Simulation summary

compound; symmetry; system; method; remark; result
hexagonal HfAuAl; P-6m2, No. 187; -; PET-OMat-S (machine-learned potential); without LO-TO splitting; highest-frequency Γ mode without LO–TO splitting 317 cm⁻¹
orthorhombic zinc silicon nitride; Pna21, No. 33; As at the Si position (As_Si), 1 out of 8; DFT (PBEsol); doubtful: the cell isn't fully relaxed; "net spin magnetization integrated over the cell 0.969 Bohr magnetons; maximum atom-resolved spin moment 0.208 Bohr magnetons"
InS; Pnnm; Rh substituting for In, 1 in 16; r2SCAN meta-GGA; -; substitutional energy 1.48 eV
monoclinic BaPd8P2(001) surface; C2/m, No. 12; slab thickness = 22.5 Å; DFT (PBEsol); -; average DOS within approximately ±0.2 eV of the Fermi level 0.370 states/eV per atom
monoclinic SrIrZnO5; C2/c, No. 15; Ga at the Zn position (Ga_Zn), 1 out of 4; HSE06 hybrid DFT; doubtful: the cell isn't fully relaxed; "average DOS within approximately ±0.4 eV of the Fermi level 0.026 states/eV per atom; spin polarization near the Fermi level 2.35 %; net spin magnetization integrated over the cell 9 Bohr magnetons; maximum atom-resolved spin moment 1.334 Bohr magnetons"
tetragonal ZrPd4Zn5; P4/mmm, No. 123; -; DFT (PBEsol); -; V/N 14.5 Å³/atom
YScCSe; P63mc; -; HSE06 hybrid DFT; -; theoretical bandgap 0.35 eV
tetragonal Sc2NiAl4Ge2; I4/mmm, No. 139; -; PET-OMat-S (machine-learned potential); -; E_f -0.57 eV/atom
orthorhombic Mg14ZrAl; Amm2, No. 38; Pb at the Mg position (Pb_Mg) (site 5 of 7), 1 out of 28; r2SCAN meta-GGA; -; substitutional energy -0.22 eV
ordered InSe0.75S0.25; -; nanosheet; DFT (PBEsol); doubtful; ionization potential (IP) 6.13 eV
YSi3; I4/mmm; Bi substituting for Y (12-fold site), 1 in 8; HSE06 hybrid DFT; -; average DOS within approximately ±0.4 eV of the Fermi level 0.324 states/eV per atom
MoSi2; -; (001) film, about 8 Å thick; DFT-LDA; -; average DOS within approximately ±0.2 eV of the Fermi level 0.530 states/eV per atom
tetragonal AgBS2; I-42d, No. 122; -; DFT (PBEsol); -; "m_h* (harmonic average over directions) 0.704 mₑ; Voigt–Reuss–Hill shear modulus 21.50 GPa; E_VRH 60.40 GPa; C11 154.1 GPa; C12 92.41 GPa; C13 88.19 GPa"
La3Ir8In; Cm; -; r2SCAN meta-GGA; -; average DOS within approximately ±0.4 eV of the Fermi level 0.852 states/eV per atom
hexagonal Mg2InN(11-20) surface; P63/mmc, No. 194; slab thickness = 4.8 Å; DFT (PBEsol); -; surface formation energy 1.30 J m⁻²
hexagonal PdSn(10-10) surface; P63/mmc, No. 194; slab thickness = 10.6 Å; N12; -; average DOS within approximately ±0.2 eV of the Fermi level 0.529 states/eV per atom